DFT results

When Au1 C1 Nb2 in P6_3/mmc, #194 is calculated with DFT (PBEsol), the atomic volume is 14.6 Å3/atom.

When In1 La1 Rb2 Te4 in P2/m, #10 is calculated with DFT (r2SCAN), the atomic volume is 39.1 Å3/atom.

When TaP in I41md (+1.6% uniaxial strain along [110]) is calculated with HISS+SOC, the atomic volume is 15.6 Å3/atom.

We ran SG4 on C3 In3 Lu1 in P6_3/mmc, #194 and found that its atomic volume is 15.6 Å3/atom.

When Be1 In2 N4 Si1 in I-42m, #121 is calculated with MS1, the atomic volume is 11.7 Å3/atom.

We ran DFT (PBEsol) on GaBi in P2/m and found that its atomic volume is 25.2 Å3/atom.

We ran SevenNet-l3i5 (machine-learned potential) on Ag12 In3 Sn1 in P4/mmm, #123 and found that its atomic volume is 19.2 Å3/atom.

We ran PET-OMat-S (machine-learned potential) on Ba3 C3 N3 Rh1 in P6_3/m, #176 (-0.8% uniaxial strain along [11-20]) and found that its atomic volume is 22.2 Å3/atom.